DFT results

[a mean-field microkinetic model on r2SCAN+rVV10//rev-vdW-DF2 (worse than guessing on published processes)] thermal atomic layer deposition of Ru on Ru(0001) using [RuCl2(CO)3]2 and H2O, doses: 10 Pa for 2 s then 100 Pa for 10 s, with 5 s purges (remark: this model missed its lab check; the model has no sink for the precursor's carbon, so any that stays limits growth; no growth of Ru, with solid RuO2 favoured; that may be false, as this functional puts deposition too far uphill; the outcome rests on a by-product's vapour pressure, which is very unsure): net Ru growth per cycle (400 °C) = 0.00 atoms/nm²
[a mean-field microkinetic model on r2SCAN+rVV10//rev-vdW-DF2 (worse than guessing on published processes)] thermal ALD of RuSi on Ru/Si-terminated CsCl-type RuSi(110) from Ru(C6H6)(chd), then SiH3CH3, doses: 10 Pa for 2 s then 100 Pa for 10 s, with 5 s purges, chd: 1,3-cyclohexadiene (remark: this model missed its lab check; growth from the precursor alone may be false; the model has no sink for the precursor's carbon, so any that stays limits growth; no growth of RuSi, with solid C favoured; that may be false, as this functional puts deposition too far uphill): net Ru growth per cycle (100 °C) = 0.00 atoms/nm², net Si growth per cycle (100 °C) = 0.00 atoms/nm²